Simulation summary

formula, space group, case, theory, remark, result, measured
Al8GaIn3Sb12, P1, -, HSEsol, -, theoretical band gap 1.53 eV, -
Si2Sm2Tm, P4/mbm, Al_i, r²SCAN, 4f moments left out, binding energy of one added Al atom -2.31 eV; voltage for one added Al atom -0.77 V; volume that one added Al atom takes up 14.7 Å³; change of the cell's net moment with one Al atom added -5.23 μB, -
SiV2, Pnma, -, r²SCAN, -, shear modulus 116 GPa; Young's modulus 274 GPa, -
rutile zinc difluoride, P42/mnm, (110) facet, r²SCAN, -, surface energy 0.59 J/m², -
MoSe8W3, P-6m2, Ge_Se, "the study of a defect (r²SCAN+rVV10, along one configuration coordinate)", -, "width of the defect's emission band at half its height, at 300 K 0.27 eV; defect's Huang-Rhys factor 11.4", -
Ta2WB2, P4/mbm, "(201) surface, slab: large", r²SCAN, -, adsorption energy of O by r2SCAN -2.388 eV, -
Ga16Ni7Ti6, Fm-3m, "(110) facet, ISPIN = 1", r²SCAN+rVV10, -, surface energy 1.66 J/m², -
Sr3Al2O6, R-3c, -, r²SCAN, -, theoretical least direct gap 4.08 eV, Sr3Al2O6 (Pa-3): band gap 6.3 eV